According to HISS, Ni3Si2Ti (C2/m, No. 12) has a calculated electronic band gap of 0.00 eV.
According to HSE06, CaInNO (Pca2_1, No. 29) has a density of 4.607 g/cm^3, a mean nearest-neighbour distance of 2.176 Å, an a-axis lattice constant of 6.347 Å, a unit-cell parameter b of 7.281 Å, a c lattice constant of 5.769 Å and an average In-site bond length (4 nearest neighbors) of 2.147 Å.
At the r2SCAN+rVV10 level, Rh2AgCu3 (P4/mmm) shows a mean density of states in a window of roughly ±0.2 eV centred on E_F of 0.800 states/eV per atom, a spin polarization P close to the Fermi level of -46.32 % and a maximum atom-resolved spin moment of 0.723 μB.
According to HSE03+SOC, Pb7S5Se2 (C2/m, No. 12) ((001)-plane biaxial strain: +1.5%) (remark: doubtful: the gap is so narrow that the bands may be crossed or inverted) has a calculated lowest direct bandgap of 0.249 eV.
At the rVV10 level, C15H10O2 (P-1, No. 2) shows a calculated lowest direct bandgap of 1.684 eV.
At the HSE06 level, CHf2Pt6 (Fm-3m, No. 225) (same cell size and shape as Hf2Rh6C) shows a calculated electronic band gap of 0.00 eV.
At the r2SCAN+D3(BJ) level, OZn (P3m1, No. 156) ((0001)-plane biaxial strain: +2.4%) shows an effective mass of electrons of 0.18 m0. When unstrained OZn (P63mc) is measured, the electron mass is 0.27 m_e (mean value).
According to HSE06, Be3N2 (P6_3/mmc, No. 194) ((0001)-plane biaxial strain: -1.5%) has a strain perpendicular to the (0001) plane of 0.509 %.
According to SevenNet-l3i5 (machine-learned potential), CsF6KSn (P312, No. 149) has an atomic volume of 24.0 A^3/atom.
According to HSE06+D3, C6H4BrNO (P21/c) has a shortest bond length from N to its first coordination sphere of 1.308 Å and a largest N–ligand distance in the first coordination shell of 1.341 Å.
According to PBEsol, Ga2Pu (P6/mmm, No. 191) ((11-20)-plane biaxial strain: +0.75%) has a net magnetization of 1.85 μ_B/atom.
At the LAK level, PbSn4MgSe6 (P2/m) (remark: doubtful: it includes the strain energy of another functional's geometry) shows a formation enthalpy of -0.49 eV per atom.
At the PBEsol level, CuNi2Se6 (C2/m, No. 12) (+1% uniaxial deformation along [010]) shows a unit-cell parameter b of 3.603 Å.
According to vdW-DF2, Au6NiV (P4/mmm, No. 123) has a formation enthalpy of 0.09 eV per atom.
According to HSEsol, Ga2N3P3Sc4 (P3m1, No. 156) has a calculated lowest direct bandgap of 0.930 eV and a hole conductivity effective mass (directional harmonic mean) of 0.349 m0.
At the HSE06 level, GeSe2 (I-42d) (-1.5% biaxial strain in the (110) plane) shows a strain perpendicular to the (110) plane of 1.485 %.
At the SevenNet-l3i5 (machine-learned potential) level, NbV3 (P4/nmm, No. 129) shows an atomic volume of 14.4 A^3/atom.
At the r2SCAN-L level, O8Sr3V2 (R-3m, No. 166) (remark: doubtful) shows a hole conductivity effective mass (directional harmonic mean) of 2.290 m0.
According to rev-vdW-DF2, FIrSe (P3m1, No. 156) has a C13 of 33.16 GPa, a C33 of 47.15 GPa, a C44 of 22.34 GPa and a Hill-averaged Poisson ratio of 0.271.
At the LDA level, Au3Sn (Fm-3m, No. 225) shows a formation enthalpy of -0.05 eV per atom.
At the BEEF-vdW level, Cu3NiRu5 (Imm2, No. 44) shows a mean density of states in a window of roughly ±0.2 eV centred on E_F of 0.991 states/eV per atom.
At the LDA level, C3Si (Pmma) shows a calculated electronic band gap of 0.32 eV.
At the PET-OMAD-S (machine-learned potential) level, As2La2Pd (P6_3/mmc, No. 194) ((0001)-plane biaxial strain: +1%) shows an atomic volume of 24.6 A^3/atom.
According to r2SCAN-L, S3SrY2 (P-3m1, No. 164) (P3m1 chemical order, 33% hetero-pairs) (remark: doubtful: it includes the strain energy of another functional's geometry) has a formation enthalpy of -2.23 eV per atom.